First-principles data

DD-PBE0 on HSE06 geometries predicts that the In(Si)–C(i) complex in Si (silicon) (charge 0, spin 1/2, about Cs symmetry, nucleus: Si with 4 Si at 2.32 to 2.36 Å, 3.36 Å from the atom with the most spin, mean of 2 alike) (remark: sensitive to the k-mesh; the isotropic part lacks core polarization) has an isotropic HFCC of ²⁹Si of -44.8 MHz and a ²⁹Si anisotropic hyperfine parameter b (with A∥ = a + 2b) of -5.19 MHz.